Calculated properties

ωB97X-D3(BJ) run on intermediate of the gas-phase ligand exchange Ni(acac)2 + Al(CH3)2Cl → Ni(acac)Cl + Al(acac)(CH3)2, triplet, with both the old and the new bonds; acac: acetylacetonate finished: Σq_Hirshfeld (atoms of reactant 1) = 0.16 e, summed atomic spin populations Σρ_spin of the reactant 1 fragment = 1.95